| crystal | symmetry | system | method | remark | result |
|---|---|---|---|---|---|
| Hf4CN3 | Pmmm | - | DFT (PBE) | - | unit cell dimension a 3.234 Å; b lattice parameter 4.550 Å; c-axis length 6.463 Å; density 13.41 g/cm3; nearest-neighbor distance averaged over all atoms 2.268 Å; shortest bond length from Hf to its first coordination sphere 2.265 Å |
| SrAg₂Si₂ | I4/mmm | under biaxial strain of +2% in the (001) plane | DFT (PBEsol) | without LO-TO splitting | highest Γ-point phonon frequency 393 cm⁻¹ |
| RuNi₃Si₄ | R3 | - | SevenNet-0 (machine-learned potential) | - | heat of formation -0.5 eV per atom |
| InWO3 | Pm-3m | +1.5% uniaxial strain along [001] | PET-OMat-S (machine-learned potential) | without LO-TO splitting | highest Γ-point phonon frequency 505 cm⁻¹ |
| TiSn₂Se₆ | C2/m | [010] axis strained by -1.5%, remaining dimensions unchanged | DFT-LDA | - | calculated bandgap energy 0.0 eV |
| H₂CoO₂ | P-3m1 | - | r2SCAN+rVV10 | - | near-E_F spin polarization -100 %; maximum spin magnetic moment on a single atom 2.706 Bohr magnetons |
| TlSbGe₂N₄ | I-4 | fixed TlYGe₂N₄ cell | vdW-DF2 | - | average DOS within approximately ±0.2 eV of the Fermi level 0.498 states/eV per atom |
| TaCu | C2/m | under biaxial strain of +1% in the (010) plane | MACE-MPA-0 (machine-learned potential) | - | volume per atom 15 A^3/atom |